First-principles data

Crystal & Symmetry & System & Theory & Remark & Result \\
\hline
4H-SiC & P63mc & Mg on Si's site next to a vacancy of C, 4H polytype, charge 0, Cs symmetry, local vibrational mode: the 3rd highest of 3, mostly of atoms other than the defect's Mg, in a phonon gap & DFT (r2SCAN) & - & fraction of the mode's kinetic energy on a nearby C atom 0.39; fraction of the mode's kinetic energy on a C atom 2.08 Å from the defect's Mg atom (larger fraction of 2 such atoms) 0.15; mode KE fraction on one C at 2.08 Å from defect Mg (lower of 2 values) 0.14; fraction of the mode's kinetic energy on a nearby Si atom 0.06; fraction of the mode's kinetic energy localized on the defect's Mg atom 0.03 \\
molybdenum & No. 229 & Ti_Mo-B_i pair, cell with 108 lattice sites, defect–defect distance 3.50 Å, 2 bridging host atoms, B 6-fold coordinated to Mo & DFT (r2SCAN) & not checked against measurements; the interaction reaches far, so further shells and periodic images may matter & binding energy (positive for attraction) 0.072 eV \\
germanium & - & S–Al defect pair (S_Ge–Al_Ge), spin magnetic moments of 0 and 1 μB in charge states +1 and 0, respectively & hybrid DFT (HSE06) & depends on the cell's size; from an extrapolated curve; such barriers missed their lab check, and real ones can be far lower & classical activation energy for electron capture at charge +1, from the CC diagram 0.36 eV \\
α-cristobalite SiO2(101) with 4.9 single silanols per nm² & - & band of the Hf-O stretch of OH bonded to Hf (mixed with the motion of the slab's own bonds; the higher in wavenumber of 2 such; one mode per cell) at the reacting site after the step Hf-O-H* + SiH(NMe2)3 → Hf-O-SiH(NMe2)2* + HNMe2 (earlier: HfCl4 binds at O-H and loses Cl as HCl, then H2O replaces the grafted group's Cl with OH, releasing HCl (three times)), 1.6 nm² cell & DFT-PBEsol & not checked against measurements; the product may have lower forms; less sure, as it couples to atoms that were held; rough, from few k-points & infrared band strength per cell, summed over the two in-plane axes 12 km/mol \\
CuBr(H2O)3(aq) + Br⁻ = CuBr2⁻ + 3 H2O & - & - & PBE0-D3(BJ)/SMD//B3LYP-D4 with 12 explicit outer waters & the same calculation in ωB97M-V/SMD missed its lab check; the method's mean absolute error on like measurements is 3.3 log units & log10 of the stability constant at 25 °C 4.7 \\
dissociation of adsorbed AlH(CH3)Cl into AlH(CH3)* and Cl* on Al-terminated NiAl(100) & - & - & r2SCAN+rVV10//rev-vdW-DF2 & the same calculation in rev-vdW-DF2 missed its lab check & activation barrier relative to the adsorbed reactant 0.22 eV; TS energy vs. gas-phase reactant -2.55 eV \\
Si(100)-(2×1), with one H on each dimer atom & - & band of the bend of CH bonded to two C (the 5th highest in wavenumber of 7 such; 2 modes per cell) at the reacting site after the step Si-H* + CoCp2 → Si-C5H5* + CoH(C5H5), 1.2 nm² cell & rev-vdW-DF2 & not checked against measurements; the product may have lower forms & infrared intensity per cell for polarization perpendicular to the surface 4.2 km/mol \\
indium zinc oxide (amorphous, 5 In per 1 Zn) & - & O atom (neighbours In at 2.10 Å (which has 5 O), In at 2.17 Å (5 O), In at 2.27 Å (6 O), In at 2.34 Å (5 O); 2.79 Å from the defect) at an O vacancy with one H 3.6 Å away (charge 0; as H on metal; the missing O was bonded to 4 In; the metals nearest to the vacant site are In at 2.0 Å, In at 2.2 Å, In at 2.4 Å, In at 2.5 Å and In at 3.5 Å) & LAK on r2SCAN geometries & a learned potential made the glass; it may ionize in a larger cell; this form is never the stable one in HSE06 & local s spin magnetization inside the PAW sphere 0.005 electrons; p spin population ρ_p inside the atom's PAW sphere 0.040 electrons \\
Al vacancy near the interface of pseudomorphic Al0.5Ga0.5N on GaN(0001) & - & 3.5 Å into the Al0.5Ga0.5N from interface 2, the N face, (000-1), of GaN against Al0.5Ga0.5N, at a site bonded to 4 N, Fermi level at the VBM of GaN, against fcc Al & HISS & one site in one model; a broken-symmetry spin state; a hybrid's energy for a metal is a doubtful reference; not checked against measurements & formation energy for a defect charge of +1 8.77 eV \\
Nb in place of one Ru atom 2.1 Å below the Al/Ru-terminated RuAl(110) surface & - & - & r2SCAN+rVV10 on rescaled rev-vdW-DF2 geometries & the same calculation in rev-vdW-DF2 missed its lab check on pure metals; the slab may have a lower magnetic state & E_sub (Nb replacing Ru, solid Nb and Ru as references) -0.44 eV; energy change on moving the impurity to this site from an equivalent site 4.2 Å below the surface -0.93 eV \\
gaseous Ni(CH3CH(CH3)O)(acac) & - & acac: acetylacetonate & r2SCAN-D4//ωB97X-D3(BJ) & the singlet is spin-contaminated, so the true gap may be twice this & singlet–triplet gap (E_S − E_T) 26.0 kJ/mol \\
monoclinic zirconia & - & Si–Nb defect pair (Si_Zr–Nb_Zr), charge 0, spin 1/2, about C1 symmetry, nucleus: O with 3 Zr at 2.13 to 2.21 Å and 1 Nb at 2.24 Å, 2.24 Å from the atom with the most spin & r2SCAN on HSE06 geometries & in a test radical the isotropic part was over 25% off the all-electron value & isotropic part of the ¹⁷O hyperfine tensor -0.47 MHz; ¹⁷O anisotropic hfi parameter (A∥ − a)/2 -2.12 MHz \\
platinum dialuminide & No. 225 & unsupported 3.15-nm-thick nanosheet with (100) faces, made, 21 atomic layers thick, Al-terminated top and bottom, current in the [011] direction at 300 K & PBEsol + non-self-consistent spin-orbit coupling on rescaled r2SCAN geometries & not checked against measurements & ballistic conductance per unit width 27.0 G₀/nm; Sharvin conductance per unit area 0.664 ×10¹⁵ S/m²; ballistic conductance per area normalized to the bulk value 0.775; electrical conductivity normalized to the bulk value for the same constant relaxation time 0.615 \\
VC & Fm-3m & cleavage on the (110) plane, cut between atomic planes 1.47 Å apart, with V and C outermost on both sides & RPBE on rescaled r2SCAN geometries & not checked against measurements & ideal cleavage strength (rigid separation, estimated at the opening where the r2SCAN stress peaks) 47.7 GPa \\
N2O(ads) → NO(ads) + N(ads) on Ru(0001) with 0.6 nm⁻² of preadsorbed para-cymene & - & 1.59 nm² cell, cymene: p-cymene & harmonic transition-state theory on rev-vdW-DF2 & this method missed its lab check on clean surfaces' barriers; any barrier to entering the layer is left out & common logarithm of the reaction probability per surface collision from the gas phase at 300 °C, layer blocking not included 0.0 \\
F- and NH-containing amorphous Si3N4 after atomic rearrangement & - & one impact of a neutral 35 eV Ar atom, normal incidence, aimed 0.1 Å from the highest Si atom, on a line passing 0.69 Å from an F 0.6 Å above the top and 0.10 Å from an Si 0.8 Å below the top, slab at 0 K, depths below the host's highest atom, negative above it & r2SCAN molecular dynamics & the total energy wasn't well conserved; one trajectory, not a mean; a learned potential made the glass & change in potential energy ΔU at t = 1 fs -0.01 eV; change in potential energy ΔU at t = 6 fs 0.14 eV; change in potential energy ΔU at t = 11 fs 1.88 eV; change in potential energy ΔU at t = 16.5 fs 9.49 eV; change in potential energy ΔU at t = 17.7 fs 10.57 eV; change in potential energy ΔU at t = 23.9 fs 5.56 eV \\
hydroxyl-terminated α-Al2O3(0001) (15.3 μ-OH/nm²) & - & band of the symmetric Al-C stretch of CH3 bonded to Al (3 modes per cell) at the reacting site after the step O-SiMe3* + Al2Me6 → O-Al2Me5* + SiMe4 (earlier: SiMe3(NMe2) binds at O-H and loses NMe2 as HNMe2), slab model with a cell area of 1.4 nm² & DFT-PBEsol & not checked against measurements; the product may have lower forms; less sure, as it couples to atoms that were held; rough, from few k-points & infrared band strength per cell, summed over the two in-plane axes 360 km/mol \\
In-Ga-Zn oxide (amorphous, 2:1:1 metal atomic ratio) & - & In atom (bonded to 6 O; 2.63 Å from the defect) at interstitial H (charge +1; as a hydroxyl; nearest metals Ga at 2.3 Å, In at 2.6 Å, In at 2.8 Å, Ga at 3.1 Å and In at 3.2 Å) & DFT (r2SCAN) & such values missed their lab check, which had only other elements; a learned potential made the glass; includes a lasting rearrangement of the glass & ¹¹⁵In nuclear quadrupole coupling constant (C_Q) 121 MHz; asymmetry parameter of the nuclear quadrupole interaction 0.69 \\
In-substituted α-Ga2O3 (R-3c, 1.56% In on the Ga site, 6.5×10²⁰ cm⁻³) & - & periodically repeated neutral dopants, lattice constants fixed at the undoped r2SCAN values, no SOC & TASK on r2SCAN geometries & not checked against measurements & dopant scattering strength for electrons 1.04 eV from the band edge at scattering vector 0.59 Å⁻¹, as rms matrix element times cell volume 27 eV Å³ \\
As3≡Ga• dangling bond near the Al2O3/In0.5Ga0.5As(110) interface & - & 0.8 Å into the In0.5Ga0.5As from interface 2, the lower (110) face of In0.5Ga0.5As against Al2O3, total charge 0, reaction: Ga• + HF → Ga-F + H & LC-ωPBE & one path at one site in one model; not checked against measurements & reaction energy ΔE_r with non-interacting reactants and non-interacting products 0.35 eV \\
indium gallium oxide (amorphous, 1 In per 2 Ga) & - & O atom (bonded to 3 Ga; 3.00 Å from the defect) at interstitial H (charge -1; as H on metal; nearest metals Ga at 1.5 Å, Ga at 1.9 Å, Ga at 2.8 Å, In at 3.0 Å and Ga at 3.1 Å) & DFT (r2SCAN) & such values missed their lab check; a learned potential made the glass; usually not the lowest form at this charge & ¹⁷O quadrupole coupling C_Q (eQV_zz/h) 3.98 MHz; asymmetry parameter of the nuclear quadrupole interaction 0.56 \\
AlN(10-10) with OH and H coadsorbed one per site on all first-layer Al and N atoms respectively & - & band of the bend of OH bonded to Al and Hf (the lower in wavenumber of 2 such; one mode per cell) at the reacting site after the step O-H* + Hf(NMe2)4 → O-Hf(NMe2)3* + HNMe2, slab model with a cell area of 0.9 nm² & rev-vdW-DF2 & not checked against measurements; the product may have lower forms; less sure, as it couples to atoms that were held & infrared intensity per cell for polarization perpendicular to the surface 0.7 km/mol \\
O interstitial in amorphous In-Zn-O (In:Zn = 1:3) & - & - & HSE06 (relaxed in HSE06) & a learned potential made the glass; not checked against measurements; it may sooner change its charge at some sites; a lower hop is often missed & standard deviation over sites of the lowest single-hop barrier (charge -2, the spare oxide ion moves on) 0.30 eV \\
gallium zinc oxide (amorphous, 2 Ga per 1 Zn) & - & O atom (bonded to 2 Ga and 1 Zn; 3.73 Å from the defect) at an O vacancy (charge +2; the missing O was bonded to 3 Ga and 1 Zn; nearest metals Ga at 2.4 Å, Ga at 2.4 Å, Ga at 2.5 Å, Zn at 2.7 Å and Zn at 3.0 Å) & HSE06 on r2SCAN geometries & such values missed their lab check; a learned potential made the glass; includes a lasting rearrangement of the glass & ¹⁷O quadrupole coupling C_Q (eQV_zz/h) 5.60 MHz \\
NiSi(010) (clean surface, Pnma indexing, b = shortest axis) & - & N atom (bonded to 2 C and Ta, and to Ni of the surface) of intact adsorbed Ta(NMe2)5, θ = 0.44 nm⁻² & PBEsol ΔSCF on r2SCAN+rVV10 geometries & its lab check passed, but had no case like this; the thin slab distorts; the surface is metastable, as it has a lower form; at best metastable, as a reacted form is lower & E_B(N 1s) (E_F = 0, calibrated to one experimental line) 398.68 eV \\
magnesium oxide & - & Ti–B defect pair (Ti_Mg–B_Mg), charge -1, Cs symmetry, local vibrational mode: the only one, mainly a stretch of O-B & DFT (r2SCAN) & - & fraction of the mode's kinetic energy localized on the defect's B atom 0.52; fractional contribution to the kinetic energy of the mode from one oxygen atom located 1.37 Å from the defect boron 0.45; angle of the mode eigenvector to a ⟨100⟩ axis at the defect's boron atom 11 deg \\
reaction Pt(CH2CHCH2)2(g) + O3(g) → Pt(s) + 2 CH2CCH2(g) + O2(g) + H2O(g) & - & - & optB88-vdW//rev-vdW-DF2 & this method missed its lab check, putting depositions too far uphill & reaction energy without zero-point or thermal corrections -2.02 eV; Δ_rG at 200 °C, p_i = 1 bar for every gas -3.76 eV; Δ_rG at 300 °C, p_i = 1 bar for every gas -4.09 eV; Δ_rG at 400 °C, p_i = 1 bar for every gas -4.42 eV \\
In-Ga-Zn oxide (amorphous, 2:1:3 metal atomic ratio) & - & Zn atom (bonded to 4 O; 3.59 Å from the defect) at an O vacancy (charge +2; the missing O was bonded to 3 In and 1 Ga; nearest metals In at 2.2 Å, In at 2.3 Å, In at 2.5 Å, Ga at 2.6 Å and Ga at 3.1 Å) & DFT (r2SCAN) & not checked against measurements; a learned potential made the glass; without the cell's charged background, about 0.2 eV higher per unit of positive charge; with the core hole its sign may differ & initial-state Zn 1s binding energy relative to the average for zinc in the defect-free film -0.12 eV; Zn 1s binding energy shift in the initial-state approximation, relative to the same atom without the defect -0.03 eV \\
shorted capacitor of tetragonal (P4mm) PbZr0.5Ti0.5O3 (001) between Ru(0001) electrodes & - & 11 cation planes thick, ending in (Zr,Ti)O2, ordered alloy, hcp Ru strained to fit the film, abrupt single-domain model & PBEsol with a finer k-mesh on r2SCAN+rVV10 geometries & the same calculation in HSE06 missed its lab check & E_C − E_F at the interface that the polarisation points away from 0.73 eV; electron SBH at the interface on the head side of the polarization vector 0.48 eV; depth of the valence-band maximum below the electrode Fermi level (P away from the interface) 1.67 eV; hole injection barrier at the electrode to which the polarization points 1.92 eV \\
indium gallium oxide (amorphous, 3 In per 1 Ga) & - & O atom (neighbours Ga at 2.04 Å (which has 5 O), In at 2.15 Å (6 O), In at 2.18 Å (6 O), In at 2.22 Å (6 O)), defect-free, melt-quenched sample 5, broadened by 1 eV, energy scale aligned to the experimental peak of ZnO & r2SCAN with a full core hole & not checked against measurements; a learned potential made the glass & cross section at the 1st of 3 maxima in the O K-edge NEXAFS spectrum 1.19 Mb; O K-edge XANES peak height (absolute cross section, 2nd of 3 peaks) 0.59 Mb; maximum cross-section of the 3rd of 3 peaks in the O K-edge absorption spectrum 0.84 Mb \\
La,H-codoped polar orthorhombic HfO2 (Pca2₁) with La on 3.12% of cation sites and H on 1.56% of anion sites & - & stress-free boundary conditions, one quasirandom Hf31LaO63H simulation cell, whole-cell polarization switching that swaps polar and spacer layers & r2SCAN+rVV10 & not checked against measurements; another path to the same state is lower & polarization switching barrier 91.5 meV per formula unit \\
reaction CoCp(CO)2* → Co(CO)2* + (Cp)* on Co(0001) & - & - & RPBE//rev-vdW-DF2 & this method puts whole depositions too far uphill & reaction energy for separately adsorbed reactants and products 0.21 eV \\